Simulation summary

- antipolar orthorhombic Pbca Hf0.5Zr0.5O2 with cation fractions of 6.25% magnesium and 12.5% tantalum, zero stress, one Hf13Zr13Ta4Mg2O64 special quasirandom structure (SQS): r²SCAN+rVV10 effective coordination number (ECN) of Mg 6.5, mean bond length at Mg sites 2.167 Å, effective coordination number (ECN) of O 3.4, mean bond length at O sites 2.122 Å